First-principles data

O2 adsorbed on amorphous InGaZnO4 with 6.9 OH per nm², coverage 0.86 per nm², intact / r2SCAN+rVV10 (remark: one small patch, and a learned potential made the glass; the surface is metastable, as it has a lower form) / shortest donor-H-to-acceptor distance in O-H···O hydrogen bonds from the surface: 2.25 angstrom / largest change in O-O bond length on adsorption: 0.003 angstrom